First-principles data

Calculations on ScTi2N2 in Immm with r2SCAN meta-GGA yield an equilibrium crystal shape (ECS) elongation of 1.16, an equilibrium crystal shape (ECS) flatness of 1.01, a proportion of the equilibrium particle surface occupied by the dominant facet type of 62 %, a Wulff-averaged surface energy of 1.72 J/m^2, a nanoparticle formation energy (size 5 nm) of -1.506 eV atom⁻¹ and an equilibrium crystal shape (ECS) sphericity Ψ of 0.83.
With r2SCAN+rVV10, we obtain for Fe5Ni7 in C2/m an equilibrium crystal shape (ECS) elongation of 1.01, an equilibrium crystal shape (ECS) flatness of 1.009, a Wulff-averaged surface energy of 2.67 J/m^2, a nanoparticle formation energy (size 5 nm) of 0.166 eV atom⁻¹ and an equilibrium crystal shape (ECS) sphericity Ψ of 0.95.
Calculations on SrLaCuS3 in Pnma, no. 62 with r2SCAN meta-GGA yield an equilibrium crystal shape (ECS) elongation of 1.08, an equilibrium crystal shape (ECS) flatness of 1.02, a proportion of the equilibrium particle surface occupied by the dominant facet type of 51 %, a Wulff-averaged surface energy of 0.559 J/m^2, a nanoparticle formation energy (size 5 nm) of -1.858 eV atom⁻¹ and an equilibrium crystal shape (ECS) sphericity Ψ of 0.87.
Calculations on delta′-Ti2N in I41/amd with r2SCAN meta-GGA yield an equilibrium crystal shape (ECS) elongation of 1.01, an equilibrium crystal shape (ECS) flatness of 1, a proportion of the equilibrium particle surface occupied by the dominant facet type of 53 %, a Wulff-averaged surface energy of 2.184 J/m^2, a nanoparticle formation energy (size 5 nm) of -1.212 eV atom⁻¹ and an equilibrium crystal shape (ECS) sphericity Ψ of 0.87.